First-principles data

- Ir3CrLa2P4 in P-4m2, neutral antisite chromium on the phosphorus sublattice (CrP) (site 1 of 3), 30-atom cell, μi = μi(pure element): PET-OMat-S (machine-learned potential) (remark: not the ground state) formation energy 1.98 eV